First-principles data

1. BP (F-43m), Y on B's site at the coherent twin boundary on (111), a rotation twin, charge 0, relative to its site in the bulk: PBEsol on rescaled r2SCAN geometries (VASP) (remark: not checked against measurements; a lower structure may be missing) E_site (hexagonal stacking, 1.0 Å from the fault midplane toward the anion face) 0.110 eV, site energy at 1.6 Å from the fault center toward the cation face (cubic stacking) -0.299 eV
2. Ag (Fm-3m), Si on Ag's site at the coherent twin boundary on (111), relative to its site in the bulk: r2SCAN (VASP) (remark: not checked against measurements) E_seg (hexagonal stacking, 0.0 Å from the fault midplane) -0.026 eV, E_seg (cubic stacking, 2.4 Å from the fault midplane) -0.005 eV, E_seg (cubic stacking, 4.8 Å from the fault midplane) 0.000 eV
3. gold (Fm-3m, No. 225), interstitial helium at an intrinsic stacking fault on the (111) plane, most favorable bulk site taken as the zero of energy: RPBE on rescaled r2SCAN geometries (VASP) (remark: not checked against measurements) E_seg (0.3 Å from the fault midplane, coordinated by 4 Au) -0.161 eV
4. gallium phosphide (F-43m, No. 216), nitrogen on a phosphorus site at a coherent twin boundary (CTB) on (111), rotational twin, q = 0, referenced to the corresponding bulk site: r2SCAN (VASP) (remark: not checked against measurements) segregation energy in a hexagonally stacked layer 1.2 Å from the fault centre towards the cation face 0.014 eV, site energy at 2.0 Å from the fault center toward the anion face (cubic stacking) 0.017 eV, site energy at 4.3 Å from the fault center toward the cation face (cubic stacking) 0.007 eV, site energy at 5.1 Å from the fault center toward the anion face (cubic stacking) 0.001 eV, site energy at 7.5 Å from the fault center toward the cation face (cubic stacking) 0.000 eV